Simulation summary

We ran PBEsol on r2SCAN+rVV10 geometries on a vacuum-separated HfO2 (111) slab containing 6 cation layers and constructed from the monoclinic structure (space group P21/c) (bare, doped with 1 La for Hf and 1 interstitial H per 49 Å² cell, dopants in the outermost cation layer) (remark: not checked against measurements) and found that its E_sol vs. La2O3 (hexagonal, consumed), H2O (consumed) and HfO2 (monoclinic, released) is -1.769 eV per La and its dopant-induced shift in the vacuum-level step ΔE_vac (dopant side minus far side) is -0.96 eV.

When a vacuum-separated ZrO2 (-111) slab containing 6 cation layers and constructed from the monoclinic structure (space group P21/c) (bare, doped with 1 La for Zr and 1 F for O per 44 Å² cell, dopants in the second cation layer) is calculated with PBEsol on r2SCAN+rVV10 geometries (remark: not checked against measurements), the solution energy of La taking up hexagonal La2O3 and HF and giving off monoclinic ZrO2 and H2O is -0.070 eV per La and the dopant-induced shift in the vacuum-level step ΔE_vac (dopant side minus far side) is 0.46 eV.